First-principles data

Formula	Space group	Case	Functional	Remark	Result
isolated Re atom on substrate-free single-layer h-BN with a 21.8° misorientation tilt boundary of pentagons and heptagons having homonuclear N-N bonds	-	at its energetically most favourable site	r2SCAN+rVV10	-	height above the mid-plane of the sheet -0.92 angstrom; Bader effective charge of Re, positive for electron loss 1.17 e; Hirshfeld magnetic moment of Re 0.83 Bohr magnetons; total spin moment M<sub>tot</sub> 1 Bohr magnetons; closest Re–N distance 1.90 angstrom; closest Re–B distance 2.00 angstrom
Ge<sub>4</sub>SeS<sub>3</sub>	P-1	substitutional Sr impurity at the Ge site (SrGe), ordered alloy, Wyckoff site 2i with 3 S neighbors at an average distance of 2.44 Å, chemical potentials of the pure elements	rev-vdW-DF2 with HSE06 band edges	not checked against measurements	formation energy for E<sub>F</sub> in the middle of the band gap -3.36 eV; lowest-formation-energy charge state at midgap 0.00 e